Computed values

monoclinic LiO8V4 in #9
functional: r2SCAN+U
maximum local moment m_max: 1.31 Bohr magnetons
μ_0M: 0.48 T
min(E_non-FM) − E_FM: 31 meV per magnetic atom

tetragonal C2Mg in #136
functional: DFT-r2SCAN
high-frequency dielectric constant ε_∞ (r2SCAN): 3.91

trigonal CsLuO8S2 in #164
functional: DFT-r2SCAN
enthalpy of formation: -2.2 eV/atom

ThNBr in P4/nmm
functional: r2SCAN+rVV10
mean atomic volume: 21 Å^3/atom

tetragonal Cl2Ir2OsZr4 in #115
functional: DFT-PBE
density ρ: 8.75 g/cm3
energy above the lowest-energy combination of other phases: 95 meV/atom
cohesion energy: 6.63 eV/atom
total density of states (TDOS) at E_F: 0.52 per eV per atom

monoclinic BCa2Ir2 in #15
functional: DFT-r2SCAN
magnetization M: 0.0 μB per atom

hexagonal Hf3Nb2Si3 in #193
functional: DFT-PBE
density ρ: 9.50 g/cm3
energy above the lowest-energy combination of other phases: -27 meV/atom
cohesion energy: 6.63 eV/atom
total density of states (TDOS) at E_F: 0.62 per eV per atom

monoclinic CsLuS4Sn in #11
functional: r2SCAN+rVV10
mean atomic volume: 30 Å^3/atom

orthorhombic B4TcU in #65
functional: DFT-r2SCAN
enthalpy of formation: -0.6 eV/atom

tetragonal CaNa2S4Sn in #121
functional: DFT-r2SCAN
enthalpy of formation: -1.3 eV/atom

Ni9H in I4/mmm, double counting: fixed, kelvin: 600
functional: PBEsol+DMFT at 600 K with a fixed double counting
DMFT magnetic-ion character of the band-edge states (lesser of the two edge values, 0 if there is no gap or a broad band defines it): 0.0 %

rhombohedral LaNaO2 in #166
functional: DFT-r2SCAN
magnetization M: 0.0 μB per atom

monoclinic AlCoCs2O4 in #5
functional: r2SCAN+U
magnetization M: 0.0 μB per atom

cubic FeV in #221
functional: DFT-r2SCAN
enthalpy of formation: -0.1 eV/atom

Mn2Rh2Pd2InSn in R-3m
functional: DFT-r2SCAN
remark: the magnetic order is undecided
maximum local moment m_max: 4.09 Bohr magnetons
μ_0M: 0.00 T
absolute value of the spin polarization at E_F: 0.0 %
min(E_non-FM) − E_FM: -3.4 meV per magnetic atom

Li5BO4 in Aea2
functional: r2SCAN+rVV10
magnetization M: 0.0 μB per atom

orthorhombic CoEu2Si3 in #69
functional: DFT-PBE
maximum local moment m_max: 6.60 Bohr magnetons
μ_0M: 1.23 T
absolute value of the spin polarization at E_F: 63 %

AcThPSe3 in P21/m
functional: r2SCAN+rVV10
density ρ: 7.83 g/cm3
energy above the lowest-energy combination of other phases: 47 meV/atom
cohesion energy: 5.55 eV/atom

hexagonal Ag3BaP3Sr2 in #193
functional: DFT-HSE06
theoretical E_g: 1.0 eV

monoclinic BiCaF7 in #4
functional: DFT-r2SCAN
ΔE for F2 release: 1.47 eV per molecule
weight fraction released as F2 in the first step: 9.9 %

MnSn2F6 in Pnnm
functional: r2SCAN+U
theoretical smallest direct gap: 4.10 eV

tetragonal FeI2Li3Se2 in #115, transition: Néel
functional: r2SCAN+rVV10 fit to orders
Weiss temperature θ from a fit to spin-configuration energies: -1846 K
spin-wave bandwidth from exchange constants fitted to magnetic orderings: 148 meV
spin-wave speed c from a spin model fitted to the energies of magnetic orderings: 56.3 km/s

tetragonal HfOS in #129
functional: DFT-r2SCAN
density ρ: 9.30 g/cm3
energy above the lowest-energy combination of other phases: 56 meV/atom
cohesion energy: 6.80 eV/atom

LiLa2NiO5 in Ima2
functional: DFT-r2SCAN
remark: the crystal is unstable
ΔE for O2 release: 1.73 eV per molecule